NiO (bulk) (space group Fm-3m), etch reaction NiO(s) + 2 HCl(g) + PMe3(g) → NiCl2(PMe3)(g) + H2O(g) by rev-vdW-DF2//r²SCAN+rVV10 (remark: only r2SCAN+rVV10 has a lab check's verdict; a structure isn't fully relaxed; another spin state is close in energy) → overall reaction energy per atom removed -1.43 eV
a-ZrF4, reaction Zr* + 4 F* + 4 HI(g) → Zr vacancy + ZrI4(g) + 4 HF(g) at a top Zr atom (originally bonded to 6 F), 1.39 nm² cell by r²SCAN+rVV10 (remark: this method missed its lab check on which materials etch; one site of one small amorphous model) → overall reaction energy per atom removed 4.11 eV
bare CaO(100), reaction Ca* + 2 HCl(g) + pyridine(g) → Ca vacancy holding 2 H + CaCl2(py)(g) (py = pyridine) at a top Ca atom (originally bonded to 5 O), 1.37 nm² cell by rev-vdW-DF2//r²SCAN+rVV10 (remark: not checked against measurements) → overall reaction energy per atom removed -0.99 eV
bulk Y2O3 (space group Ia-3), etch reaction 1/2 Y2O3(s) + 3 HCl(g) + 2 NH3(g) → YCl3(NH3)2(g) + 1.5 H2O(g) by RPBE//r²SCAN+rVV10 (remark: only r2SCAN+rVV10 has a lab check's verdict) → overall reaction energy per atom removed -1.94 eV
(111) face of β-PbF2, reaction Pb* + 2 F* + 2 Hacac(g) → Pb vacancy + Pb(acac)2(g) + 2 HF(g) at a top Pb atom (originally bonded to 7 F), 1.35 nm² cell by r²SCAN+rVV10 (remark: this method missed its lab check on which materials etch; may include a rearrangement of the surface; the vacancy's form may be peculiar to r2SCAN+rVV10) → overall reaction energy per atom removed 2.50 eV
Al2O3(0001) (α phase, bare surface), reaction Al* + 3 CH3SH(g) → Al vacancy holding 3 H + Al(SCH3)3(g) at a top Al atom (originally bonded to 3 O), 1.37 nm² cell by ωB97M-V//r²SCAN+rVV10 (remark: r2SCAN+rVV10 missed its lab check on which materials etch) → overall reaction energy per atom removed 0.43 eV
CoCl2(10-14) surface with one added formula unit of CoCl2, reaction Co* + 2 Cl* + 2 PEt3(g) → CoCl2(PEt3)2(g) at the added Co atom (originally bonded to 4 Cl), 1.49 nm² cell by rev-vdW-DF2//r²SCAN+rVV10 (remark: not checked against measurements; another spin state is close in energy) → overall reaction energy per atom removed -1.77 eV
Ga2O3 (bulk) (space group C2/m), etch reaction 1/2 Ga2O3(s) + 3 HCl(g) + N2H4(g) → GaCl3(N2H4)(g) + 1.5 H2O(g) by r²SCAN+rVV10 → overall reaction energy per atom removed -1.52 eV